DFT results

PBE predicts that TiSi2O6 (C222, no. 21) (+2% biaxial strain in the (001) plane) has an E(ε) − E(0) of 4.150 meV per atom and an average in-plane stress (tensile positive) of 2.206 GPa. r2SCAN predicts that CuAgCr2Ti2S8 (Imm2, no. 44) (+3% uniaxial strain along [100]) has a maximum distance from Ag to its first-shell neighbors of 2.431 angstrom and an average transverse strain of -0.918 %. PBE predicts that SnPSe3 (P2_1/c, no. 14) (-2% uniaxial strain along [100]) has a harmonic mean of the directional hole effective masses of 0.835 m₀, an E(ε) − E(0) of 1.397 meV per atom and a σ_uniaxial (tensile > 0) of -0.793 GPa. PBEsol gives NbWO5 (I4mm) a mass per unit volume of 4.636 g/cm3, an average distance from each atom to its closest neighbor of 1.868 angstrom, a lattice constant a of 5.230 angstrom, a c-axis lattice parameter of 9.343 angstrom and an average of the 5 shortest interatomic distances from the Nb site of 1.931 angstrom.